First-principles data

According to HSE06 (relaxed in HSE06), interstitial H in amorphous In-Ga-Zn-O with an In:Ga:Zn atomic ratio of 4:1:1 (averaged over sites) (remark: a learned potential made the glass; probably too shallow; leaves out levels buried in the valence band, so may be too shallow) has a filled Kohn-Sham level of H relative to the conduction band minimum, charge -1 of -1.81 eV.
According to HSE06, H interstitial in amorphous In-Ga-O (In:Ga = 3:1) (average, 4 sites, each with 1 In + 1 Ga around it) (remark: a learned potential made the glass; probably too shallow; leaves out levels buried in the valence band; some of its traps are shallow in r2SCAN, and may ionise in a larger cell) has a filled Kohn-Sham level of H relative to the conduction band minimum, charge -1 of -1.63 eV.